Within r2SCAN meta-GGA, V_O defect in amorphous In-Zn oxide, In/Zn = 2/1 (168-atom supercell, sample 6, E<sub>F</sub> at the CBM, referenced to ½O<sub>2</sub>) (remark: a learned potential made the glass; not checked against measurements; the neutral vacancy may ionise in a larger cell) is found to have a defect formation energy at the lowest-energy site, q = 0 of 2.45 eV.

The reaction O-H* + B2H6 → O-B2H5* + H2 on dehydrated a-SiO<sub>2</sub> (1.4 free OH nm⁻², strained and exposed Si) (1.45 nm² of surface per supercell) was studied in rev-vdW-DF2//r²SCAN+rVV10 (remark: r2SCAN+rVV10 missed its lab check on barriers; one patch of a glass that a learned potential made; other bonds change too; the slab has a lower form), where its activation energy from the adsorbed state equals 1.10 eV and its ΔE‡ relative to the separated reactants equals 0.71 eV.

Within HSE06 ΔSCF on r²SCAN geometries, a Zn atom (neighbours O at 1.90, 1.99, 1.99 and 2.00 Å; nearest metal Ga at 3.15 Å; 2.29 Å from the defect) at interstitial H (charge +1; as a hydroxyl; nearest metals Zn at 2.3 Å, Zn at 2.3 Å, Zn at 2.6 Å, Zn at 2.6 Å and In at 2.8 Å) in amorphous InGaZnO4 (remark: not checked against measurements; a learned potential made the glass; without the cell's charged background, about 0.2 eV higher per unit of positive charge) is found to have a Zn 2p XPS binding energy shift vs. the mean over Zn atoms in the defect-free film of -0.01 eV.

N substituting for Si in an off-center position in orthorhombic Ru<sub>2</sub>Si (space group Pnma, #62) was studied in RPBE (remark: not checked against measurements), where its formation energy above that of the most favorable N site, at the Ru-rich extreme where the formation energy of a native defect falls to zero equals 0.35 eV, its formation energy above that of the most favorable N site, at the Si-rich extreme where the formation energy of a native defect falls to zero equals 1.66 eV and its relative formation energy of N (most stable site = 0) at chemical potentials midway between the two limits equals 1.01 eV.

*CH<sub>2</sub>C(CH<sub>2</sub>)N → *CH<sub>2</sub>CN + *CH<sub>2</sub> on the Si-terminated (111) facet of CoSi<sub>2</sub> was studied in rev-vdW-DF2 (remark: this method missed its lab check), where its forward activation barrier from the adsorbed reactant equals 1.79 eV.

Ti(NH)Br<sub>4</sub> adsorbed on TiN(100) exposing both N and Ti atoms was studied in rev-vdW-DF2 (remark: this method missed its lab check), where its formation energy referenced to solid Ti and gas-phase HBr, NH<sub>3</sub> and H<sub>2</sub> equals -8.38 eV.

the second intermediate in the aqueous cleavage of the Si-N bond of Si(NH2)3-NHSiH3 (a cluster model of silicon nitride) by acid hydrolysis with H3O⁺ (3 further explicit waters, etchant at 1 mol/L, associative path; at this point: adduct) was studied in ωB97M-V/SMD//B3LYP-D4, where its Wiberg bond index of the Si–N bond to the leaving group equals 0.77, its IAO net charge q(Si) of the central atom equals 1.74 e, its IAO-derived partial atomic charge on the N being displaced equals -1.19 e and its Wiberg bond index of the newly formed Si–O bond equals 0.74.

Within HSE06 hybrid DFT, H interstitial in a TiN(001)/monoclinic HfO<sub>2</sub>(010)/TiN(001) stack (inside the monoclinic HfO<sub>2</sub> film, 4.2 Å off the outer plane of electrode atoms at interface no. 1, 9.4×10¹³ defects per square centimeter) (remark: one site in one model; includes another atom's leaving its site; includes a wider rearrangement of the stack; only its sign was checked against measurements) is found to have an electron Schottky barrier shift (positive if the effective work function rises) of 0.30 eV.